Q: What does r2SCAN give for Mg$_2$ZnO$_3$ in P$\bar{3}$m1, #164 (temperature: 600 K)?
A: The ω at 50% κ$_{ph}$ accumulation is 140 cm-1 and the ω at 90% κ$_{ph}$ accumulation is 406 cm-1.